Computed values

r²SCAN run on CaNi4Cu (P-6m2) finished: imaginary part of the interband dielectric function at 0.5 eV = 60, imaginary part of the interband dielectric function at 0.75 eV = 37, imaginary part of the interband dielectric function at 1 eV = 41, imaginary part of the interband dielectric function at 1.25 eV = 35, imaginary part of the interband dielectric function at 1.5 eV = 32, imaginary part of the interband dielectric function at 2 eV = 19
r²SCAN run on Ni3Sb (Pm-3m) finished: imaginary part of the interband dielectric function at 3 eV = 9.0, imaginary part of the interband dielectric function at 5 eV = 8.5
r²SCAN run on Pd8Al2Sn (Immm) finished: imaginary part of the interband dielectric function at 0.5 eV = 54, imaginary part of the interband dielectric function at 0.75 eV = 37, imaginary part of the interband dielectric function at 1 eV = 34, imaginary part of the interband dielectric function at 1.25 eV = 32, imaginary part of the interband dielectric function at 1.5 eV = 26, imaginary part of the interband dielectric function at 2 eV = 21
r²SCAN run on Ca3Al11 (Immm) finished: imaginary part of the interband dielectric function at 3 eV = 18, imaginary part of the interband dielectric function at 5 eV = 3.8
r²SCAN run on NaIr3B2 (P6/mmm) finished: imaginary part of the interband dielectric function at 0.5 eV = 7.4, imaginary part of the interband dielectric function at 0.75 eV = 16, imaginary part of the interband dielectric function at 1 eV = 45, imaginary part of the interband dielectric function at 1.25 eV = 27, imaginary part of the interband dielectric function at 1.5 eV = 11, imaginary part of the interband dielectric function at 2 eV = 5.7
r²SCAN run on Ac2Pd2Au (Cmmm) finished: imaginary part of the interband dielectric function at 3 eV = 11, imaginary part of the interband dielectric function at 5 eV = 6.5
r²SCAN run on Sc2TeSe (R-3m) finished: imaginary part of the interband dielectric function at 3 eV = 4.3, imaginary part of the interband dielectric function at 5 eV = 7.8
r²SCAN run on Hf5PdSn3 (P6_3/mcm) finished: imaginary part of the interband dielectric function at 0.5 eV = 68, imaginary part of the interband dielectric function at 0.75 eV = 34, imaginary part of the interband dielectric function at 1 eV = 26, imaginary part of the interband dielectric function at 1.25 eV = 28, imaginary part of the interband dielectric function at 1.5 eV = 21, imaginary part of the interband dielectric function at 2 eV = 19